According to r2SCAN+rVV10, Y3CuGeSe7 [#173] has a magnetization M of 0.00 μB/atom.